Relaxed structures from a DFT study of S on Sb's site at the Sb core of the 90° Shockley partial in GaSb (F-43m)

They can include metastable forms and reference structures, such as a clean host or a free molecule. Learned potentials proposed many of the starting structures, and made any amorphous part.

The defect in the dipole's cell (Ga288SSb287, charge +1), relaxed in r2SCAN:
576
Lattice="21.2393 -21.3152 0.0118 23.7565 21.3152 -0.032 0 0 17.3492" pbc="T T T"
Sb 22.121 -18.208 0.012
Ga 24.597 -17.311 0.011
Sb 24.489 -14.654 0.008
Sb 16.976 -14.637 0.009
Ga 19.488 -13.749 0.012
Ga 26.955 -13.723 0.003
Sb 11.883 -11.098 0.02
Sb 19.448 -11.086 0.009
Sb 26.919 -11.081 0.001
Ga 21.958 -10.206 0.005
Sb 29.426 -7.57 0.001
Sb 21.988 -7.545 0.007
Ga 24.494 -6.655 0.005
Ga 31.914 -6.709 0.031
Ga 9.305 -6.621 0.017
Ga 16.985 -6.643 0.001
Sb 9.213 -3.957 0.019
Sb 17.108 -3.982 -0.004
Ga 4.144 -3.104 0.017
Ga 19.659 -3.105 0.003
Sb 20.009 -0.458 0.002
Ga 1.228 0.448 0.034
Sb 22.849 3.106 -0.002
Sb 38.352 3.062 0.002
Sb 15.514 3.238 -0.001
Ga 25.372 4.012 -0.002
Ga 40.85 4.019 -0.012
Ga 17.993 4.055 0.001
Sb 33.1 6.593 0.019
Sb 18.064 6.688 0.005
Sb 25.497 6.667 -0.001
Ga 28.02 7.544 0.003
Ga 35.629 7.521 -0.007
Ga 20.548 7.564 -0.002
Sb 20.573 10.21 0.003
Sb 28.063 10.208 -0.001
Ga 15.606 11.042 0.023
Ga 23.06 11.108 -0.007
Ga 30.581 11.096 0.012
Sb 23.022 13.763 -0.01
Sb 30.556 13.765 -0.004
Ga 18.054 14.576 -0.017
Ga 25.515 14.654 -0.012
Sb 25.404 17.311 -0.02
Sb 3.77 -0.448 0.097
Ga 8.599 0.428 0.078
Ga 33.076 3.896 0.06
Sb 15.587 13.677 0.073
Ga 34.469 -3.264 0.195
Ga 14.947 0.678 0.341
Sb 34.985 -0.688 0.697
Ga 12.658 0.663 1.339
Sb 37.622 -0.657 1.921
Sb 13.233 -3.859 2.004
Sb 11.877 3.155 2.021
Sb 30.625 -11.104 2.146
Ga 13.177 -6.548 2.095
Ga 15.864 -3.041 2.146
Sb 31.109 -0.502 2.121
Sb 23.73 -0.444 2.149
Ga 26.276 0.46 2.096
Ga 42.511 0.471 2.137
Ga 7.03 4.05 2.12
Ga 14.282 4.158 2.128
Ga 9.414 7.584 2.097
Sb 21.633 17.288 2.139
Ga 24.107 18.192 2.142
Sb 18.389 -18.193 2.177
Ga 20.88 -17.294 2.181
Sb 20.753 -14.642 2.176
Sb 28.188 -14.626 2.153
Ga 15.662 -13.793 2.179
Ga 23.247 -13.758 2.173
Sb 15.655 -11.105 2.171
Sb 23.201 -11.103 2.171
Ga 33.121 -10.29 2.16
Ga 10.625 -10.164 2.193
Ga 18.18 -10.206 2.18
Ga 25.689 -10.208 2.173
Sb 33.114 -7.664 2.173
Sb 25.714 -7.556 2.171
Sb 10.637 -7.466 2.18
Sb 18.216 -7.532 2.186
Ga 20.745 -6.657 2.178
Ga 28.206 -6.68 2.165
Sb 5.451 -3.97 2.196
Sb 20.886 -3.994 2.177
Sb 28.306 -4.024 2.163
Ga 38 -3.271 2.167
Ga 30.791 -3.154 2.168
Ga 23.418 -3.094 2.156
Ga 7.96 -3.023 2.231
Sb 16.412 -0.424 2.246
Ga 18.904 0.448 2.204
Ga 5.082 0.454 2.25
Sb 4.595 3.098 2.169
Sb 19.145 3.104 2.174
Sb 26.635 3.104 2.15
Ga 36.941 3.862 2.165
Ga 21.64 4.002 2.172
Ga 29.208 3.954 2.155
Sb 29.299 6.63 2.158
Sb 36.888 6.57 2.155
Sb 21.76 6.657 2.169
Sb 14.344 6.771 2.16
Ga 31.843 7.498 2.202
Ga 16.843 7.56 2.173
Ga 24.258 7.561 2.168
Sb 16.851 10.192 2.188
Sb 24.302 10.22 2.167
Sb 31.87 10.195 2.177
Ga 19.326 11.089 2.169
Ga 26.809 11.11 2.167
Sb 19.288 13.735 2.168
Sb 26.786 13.774 2.162
Ga 21.762 14.636 2.159
Ga 29.294 14.68 2.167
Sb 23.771 20.851 2.157
Ga 35.588 -6.821 2.279
Sb 34.292 3.009 2.288
Sb 35.56 -4.193 2.378
Sb 7.673 -0.359 2.414
Ga 33.552 0.448 2.609
Sb 12.668 -0.378 3.871
Ga 12.081 -2.974 4.226
Sb 41.227 -0.465 4.243
Ga 29.872 0.446 4.243
Ga 38.658 0.456 4.201
Ga 10.671 4.104 4.221
Sb 10.654 6.733 4.25
Sb 22.128 -18.205 4.349
Sb 16.974 -14.65 4.342
Sb 24.481 -14.659 4.343
Ga 19.486 -13.761 4.343
Ga 26.958 -13.772 4.336
Sb 19.449 -11.1 4.342
Sb 26.905 -11.126 4.336
Ga 29.385 -10.259 4.32
Ga 14.398 -10.157 4.329
Ga 21.957 -10.216 4.34
Sb 21.991 -7.557 4.339
Sb 29.38 -7.626 4.331
Sb 14.415 -7.463 4.303
Ga 31.875 -6.848 4.335
Ga 24.492 -6.658 4.336
Sb 31.88 -4.233 4.328
Sb 24.616 -4.003 4.332
Ga 19.644 -3.085 4.349
Ga 27.115 -3.103 4.328
Sb 27.386 -0.453 4.304
Ga 1.246 0.456 4.327
Sb 15.428 3.114 4.277
Sb 22.868 3.103 4.334
Sb 38.322 3.098 4.319
Sb 8.205 3.225 4.323
Ga 17.917 3.986 4.335
Ga 25.394 4.003 4.325
Ga 40.848 4.006 4.306
Sb 18.03 6.639 4.341
Sb 25.515 6.666 4.328
Ga 20.518 7.534 4.334
Ga 28.042 7.546 4.328
Ga 35.633 7.509 4.335
Ga 13.125 7.6 4.335
Sb 13.116 10.222 4.341
Sb 20.554 10.187 4.334
Sb 28.091 10.223 4.328
Ga 23.041 11.093 4.334
Ga 30.612 11.139 4.336
Sb 23.007 13.749 4.33
Sb 30.621 13.829 4.327
Ga 18.054 14.595 4.348
Ga 25.498 14.64 4.326
Sb 25.37 17.295 4.318
Ga 20.406 18.199 4.313
Ga 24.604 -17.308 4.35
Sb 11.886 -11.106 4.354
Ga 16.963 -6.605 4.353
Ga 9.389 -6.501 4.357
Sb 39.213 -4.073 4.362
Sb 17.063 -3.932 4.363
Sb 9.412 -3.79 4.359
Ga 4.104 -3.12 4.351
Sb 3.753 -0.46 4.351
Sb 19.994 -0.437 4.423
Ga 15.15 0.439 4.392
Ga 22.542 0.453 4.36
Sb 30.439 3.058 4.357
Sb 33.095 6.592 4.405
Ga 15.617 11.027 4.367
Sb 15.605 13.654 4.408
Ga 34.287 -3.289 4.536
Ga 33.059 3.898 4.463
Ga 8.788 0.658 4.689
Sb 33.807 -0.697 5.061
Ga 11.07 0.649 5.694
Sb 31.16 -0.674 6.262
Sb 37.669 -0.503 6.432
Ga 42.492 0.456 6.419
Sb 11.817 3.141 6.371
Ga 9.426 7.569 6.439
Sb 18.363 -18.205 6.512
Ga 20.861 -17.309 6.516
Sb 20.741 -14.652 6.517
Sb 28.187 -14.617 6.52
Ga 23.238 -13.771 6.514
Ga 15.71 -13.74 6.51
Sb 15.679 -11.07 6.494
Sb 23.19 -11.114 6.512
Sb 30.629 -11.108 6.485
Ga 33.113 -10.254 6.521
Ga 10.625 -10.169 6.522
Ga 18.201 -10.194 6.509
Ga 25.678 -10.224 6.501
Sb 25.696 -7.574 6.507
Sb 33.11 -7.628 6.525
Sb 10.636 -7.472 6.522
Sb 18.235 -7.532 6.504
Ga 20.76 -6.656 6.507
Ga 28.186 -6.716 6.499
Ga 13.172 -6.552 6.492
Sb 28.256 -4.073 6.504
Sb 5.424 -4.005 6.507
Sb 20.899 -3.999 6.509
Sb 13.221 -3.861 6.48
Ga 30.736 -3.267 6.492
Ga 37.96 -3.167 6.51
Ga 7.921 -3.051 6.506
Ga 23.431 -3.099 6.515
Sb 23.757 -0.451 6.519
Ga 26.262 0.477 6.495
Sb 4.595 3.111 6.509
Sb 19.122 3.093 6.506
Sb 26.618 3.118 6.506
Ga 14.298 4.015 6.466
Ga 21.631 3.988 6.496
Ga 29.173 3.984 6.506
Ga 37.046 3.993 6.526
Ga 7.042 4.063 6.52
Sb 21.754 6.649 6.5
Sb 14.321 6.669 6.492
Sb 29.285 6.652 6.511
Sb 36.955 6.66 6.502
Ga 16.812 7.524 6.512
Ga 24.257 7.545 6.496
Ga 31.819 7.54 6.542
Sb 16.838 10.165 6.534
Sb 24.299 10.205 6.497
Sb 31.861 10.221 6.515
Ga 19.32 11.059 6.506
Ga 26.806 11.091 6.495
Sb 19.295 13.706 6.503
Sb 26.775 13.754 6.491
Ga 21.76 14.643 6.497
Ga 29.28 14.65 6.49
Sb 21.637 17.3 6.496
Ga 24.114 18.203 6.491
Sb 23.798 20.867 6.463
Ga 35.596 -6.807 6.578
Sb 35.566 -4.177 6.638
Ga 15.817 -3.002 6.552
Sb 7.334 -0.435 6.613
Ga 4.854 0.449 6.557
Ga 18.675 0.452 6.581
Sb 34.524 3.066 6.633
Sb 16.072 -0.341 6.737
Ga 35.246 0.498 6.932
Sb 11.07 -0.412 8.202
Sb 14.447 -7.515 8.639
Ga 11.713 -3.005 8.551
Sb 27.555 -0.455 8.603
Sb 41.385 -0.467 8.627
Ga 30.145 0.412 8.554
Ga 38.906 0.437 8.553
Ga 10.686 4.088 8.558
Sb 10.646 6.717 8.608
Sb 22.122 -18.208 8.686
Ga 24.598 -17.311 8.685
Sb 24.489 -14.654 8.682
Sb 16.978 -14.636 8.685
Ga 19.489 -13.748 8.688
Ga 26.956 -13.722 8.676
Sb 11.883 -11.097 8.695
Sb 19.449 -11.085 8.685
Sb 26.919 -11.08 8.673
Ga 14.408 -10.193 8.667
Ga 21.959 -10.205 8.682
Ga 29.409 -10.214 8.651
Sb 29.426 -7.568 8.667
Sb 21.989 -7.544 8.683
Ga 24.497 -6.654 8.677
Ga 31.915 -6.709 8.68
Ga 9.305 -6.621 8.691
Ga 16.986 -6.643 8.674
Sb 31.979 -4.063 8.722
Sb 39.169 -4.098 8.677
Sb 9.213 -3.957 8.692
Sb 17.109 -3.982 8.668
Sb 24.647 -3.994 8.695
Ga 4.145 -3.104 8.692
Ga 19.66 -3.105 8.674
Ga 27.168 -3.093 8.687
Sb 20.01 -0.458 8.675
Ga 1.228 0.449 8.709
Ga 22.52 0.46 8.657
Sb 8.269 3.108 8.659
Sb 22.85 3.106 8.671
Sb 30.481 3.062 8.653
Sb 38.355 3.064 8.679
Sb 15.514 3.238 8.673
Ga 33.076 3.904 8.744
Ga 25.373 4.012 8.67
Ga 40.852 4.021 8.664
Ga 17.992 4.055 8.675
Sb 33.099 6.598 8.698
Sb 18.064 6.687 8.679
Sb 25.497 6.667 8.672
Ga 28.02 7.544 8.675
Ga 35.63 7.523 8.668
Ga 13.122 7.579 8.659
Ga 20.548 7.564 8.671
Sb 13.11 10.215 8.678
Sb 20.574 10.21 8.675
Sb 28.063 10.207 8.672
Ga 15.605 11.043 8.702
Ga 23.06 11.108 8.666
Ga 30.581 11.096 8.686
Sb 15.585 13.679 8.738
Sb 23.022 13.763 8.664
Sb 30.556 13.765 8.669
Ga 18.053 14.579 8.663
Ga 25.515 14.654 8.662
Sb 25.404 17.312 8.655
Ga 20.376 18.181 8.669
Ga 34.471 -3.255 8.844
Sb 3.77 -0.448 8.774
Ga 8.599 0.429 8.753
Ga 14.947 0.677 9.014
Sb 34.99 -0.68 9.354
Ga 12.658 0.661 10.013
Sb 37.616 -0.647 10.594
Sb 13.23 -3.86 10.677
Sb 11.877 3.153 10.696
Sb 28.191 -14.619 10.828
Ga 23.25 -13.756 10.848
Sb 15.654 -11.105 10.846
Sb 23.204 -11.101 10.847
Sb 30.624 -11.094 10.818
Ga 25.694 -10.208 10.847
Sb 25.71 -7.556 10.846
Ga 28.202 -6.69 10.831
Ga 13.176 -6.549 10.769
Ga 23.395 -3.09 10.84
Ga 15.861 -3.043 10.816
Sb 31.127 -0.529 10.831
Sb 23.723 -0.441 10.826
Ga 26.269 0.465 10.767
Ga 42.514 0.474 10.813
Sb 4.597 3.101 10.843
Sb 19.145 3.103 10.847
Sb 26.631 3.108 10.827
Ga 36.945 3.863 10.841
Ga 21.64 4.003 10.843
Ga 29.201 3.965 10.833
Ga 7.032 4.055 10.796
Ga 14.285 4.15 10.807
Sb 29.296 6.638 10.836
Sb 36.887 6.571 10.83
Sb 21.761 6.657 10.841
Sb 14.349 6.762 10.843
Ga 9.418 7.589 10.773
Ga 16.845 7.559 10.849
Ga 24.258 7.562 10.84
Sb 24.303 10.221 10.839
Ga 19.331 11.085 10.845
Ga 26.809 11.113 10.839
Sb 19.291 13.731 10.843
Sb 26.788 13.776 10.835
Ga 21.765 14.635 10.835
Ga 29.296 14.681 10.841
Sb 21.646 17.287 10.824
Ga 24.117 18.194 10.822
Sb 23.774 20.854 10.834
Sb 18.392 -18.191 10.853
Ga 20.884 -17.292 10.856
Sb 20.756 -14.64 10.852
Ga 15.662 -13.793 10.854
Ga 10.624 -10.163 10.868
Ga 18.179 -10.206 10.855
Ga 33.106 -10.248 10.863
Sb 33.099 -7.596 10.862
Sb 10.636 -7.466 10.854
Sb 18.213 -7.533 10.861
Ga 35.596 -6.827 10.946
Ga 20.741 -6.657 10.852
Sb 5.454 -3.97 10.869
Sb 20.87 -3.994 10.857
Sb 28.333 -4.04 10.885
Ga 37.957 -3.261 10.875
Ga 30.838 -3.199 10.941
Ga 7.963 -3.022 10.905
Sb 16.411 -0.427 10.918
Ga 18.902 0.448 10.876
Ga 5.083 0.457 10.924
Ga 31.84 7.503 10.878
Sb 16.855 10.191 10.862
Sb 31.869 10.198 10.852
Sb 34.295 3.01 10.968
Sb 35.493 -4.2 11.056
Sb 7.674 -0.359 11.089
Ga 33.568 0.445 11.274
Sb 12.669 -0.38 12.545
Ga 12.081 -2.975 12.9
Sb 41.226 -0.462 12.917
Ga 29.856 0.455 12.908
Ga 38.657 0.46 12.873
Ga 10.673 4.104 12.895
Sb 10.655 6.734 12.924
Sb 22.137 -18.197 13.024
Ga 24.614 -17.296 13.025
Sb 16.974 -14.65 13.017
Sb 24.494 -14.643 13.018
Ga 19.486 -13.76 13.018
Ga 26.974 -13.747 13.011
Sb 11.883 -11.108 13.029
Sb 19.449 -11.099 13.016
Sb 26.932 -11.092 13.011
Ga 14.396 -10.159 13.004
Ga 21.957 -10.217 13.014
Ga 29.423 -10.218 12.996
Sb 21.988 -7.557 13.014
Sb 29.406 -7.561 13.008
Sb 14.413 -7.465 12.978
Ga 24.488 -6.658 13.011
Ga 31.887 -6.695 13.025
Ga 16.959 -6.606 13.028
Ga 9.389 -6.5 13.032
S 31.89 -4.192 13.025
Sb 39.208 -4.077 13.036
Sb 24.603 -4.002 13.007
Sb 17.05 -3.933 13.038
Sb 9.413 -3.789 13.034
Ga 4.112 -3.118 13.026
Ga 19.625 -3.083 13.024
Ga 27.098 -3.101 13.008
Sb 3.757 -0.458 13.026
Sb 27.374 -0.451 12.977
Ga 1.251 0.463 13.002
Ga 22.534 0.458 13.034
Sb 15.433 3.104 12.951
Sb 22.864 3.107 13.008
Sb 30.431 3.064 13.031
Sb 38.326 3.1 12.994
Sb 8.206 3.227 12.998
Ga 17.919 3.984 13.009
Ga 25.388 4.009 12.998
Ga 40.851 4.008 12.982
Sb 18.034 6.637 13.016
Sb 25.513 6.671 13.002
Ga 20.522 7.531 13.008
Ga 35.631 7.507 13.01
Ga 13.124 7.602 13.009
Ga 28.037 7.558 13.001
Sb 13.119 10.229 13.015
Sb 20.56 10.183 13.008
Sb 28.089 10.231 13.002
Ga 15.623 11.028 13.04
Ga 23.045 11.091 13.009
Ga 30.612 11.142 13.011
Sb 23.011 13.747 13.004
Sb 30.621 13.831 13.002
Ga 18.057 14.59 13.021
Ga 25.502 14.64 13
Sb 25.381 17.295 12.993
Ga 20.403 18.203 12.986
Sb 19.988 -0.437 13.097
Ga 15.152 0.431 13.066
Ga 33.054 3.897 13.138
Sb 33.092 6.592 13.08
Sb 15.606 13.655 13.081
Ga 34.157 -3.336 13.207
Ga 8.789 0.659 13.364
Sb 33.776 -0.722 13.724
Ga 11.071 0.649 14.368
Sb 31.151 -0.691 14.902
Sb 11.818 3.139 15.044
Sb 28.293 -4.095 15.135
Ga 30.796 -3.307 15.061
Sb 37.668 -0.504 15.102
Ga 42.493 0.457 15.093
Ga 14.301 4.007 15.136
Ga 9.429 7.573 15.112
Sb 23.8 20.869 15.136
Sb 18.365 -18.204 15.187
Ga 20.864 -17.307 15.191
Sb 20.743 -14.651 15.191
Sb 28.19 -14.61 15.195
Ga 23.24 -13.769 15.189
Ga 15.704 -13.747 15.185
Sb 15.675 -11.075 15.169
Sb 23.192 -11.113 15.186
Sb 30.63 -11.101 15.163
Ga 10.624 -10.169 15.197
Ga 18.197 -10.197 15.183
Ga 25.681 -10.225 15.177
Ga 33.101 -10.222 15.17
Sb 25.689 -7.577 15.181
Sb 33.105 -7.572 15.198
Sb 10.635 -7.473 15.197
Sb 18.231 -7.534 15.178
Ga 20.755 -6.657 15.182
Ga 28.179 -6.732 15.185
Ga 13.171 -6.553 15.168
Sb 5.427 -4.005 15.184
Sb 20.882 -4 15.178
Sb 13.219 -3.861 15.157
Ga 37.918 -3.167 15.153
Ga 7.923 -3.051 15.182
Ga 23.407 -3.097 15.181
Ga 15.813 -3.003 15.23
Sb 23.748 -0.45 15.19
Ga 4.856 0.452 15.232
Ga 26.25 0.484 15.168
Sb 4.598 3.115 15.184
Sb 19.122 3.092 15.182
Sb 26.611 3.123 15.178
Ga 21.631 3.989 15.173
Ga 29.162 4.002 15.171
Ga 37.037 3.979 15.199
Ga 7.044 4.068 15.194
Sb 21.754 6.649 15.177
Sb 36.949 6.649 15.176
Sb 14.326 6.659 15.157
Sb 29.281 6.665 15.18
Ga 16.815 7.522 15.184
Ga 24.257 7.546 15.172
Ga 31.818 7.542 15.216
Sb 16.843 10.164 15.207
Sb 24.3 10.206 15.174
Sb 31.861 10.223 15.19
Ga 19.326 11.056 15.178
Ga 26.806 11.093 15.172
Sb 19.299 13.701 15.175
Sb 26.776 13.755 15.167
Ga 21.763 14.642 15.17
Ga 29.281 14.651 15.165
Sb 21.647 17.3 15.16
Ga 24.122 18.206 15.16
Ga 35.61 -6.814 15.26
Sb 35.508 -4.187 15.304
Sb 7.335 -0.435 15.287
Ga 18.673 0.452 15.258
Sb 34.516 3.035 15.297
Sb 16.071 -0.343 15.413
Ga 35.239 0.46 15.613
Sb 11.071 -0.412 16.877
Ga 11.713 -3.004 17.228
Ga 30.122 0.427 17.222
Ga 38.901 0.435 17.23
Ga 10.686 4.087 17.231
Ga 14.407 -10.194 17.342
Ga 29.409 -10.216 17.333
Sb 14.447 -7.515 17.314
Sb 31.978 -4.063 17.328
Sb 39.168 -4.101 17.309
Sb 24.647 -3.996 17.334
Ga 27.17 -3.1 17.324
Sb 27.544 -0.458 17.266
Sb 41.382 -0.467 17.297
Ga 22.52 0.46 17.334
Sb 8.269 3.108 17.332
Sb 30.475 3.072 17.299
Sb 10.646 6.716 17.281
Ga 13.123 7.575 17.312
Sb 13.112 10.21 17.316
Ga 20.374 18.181 17.319
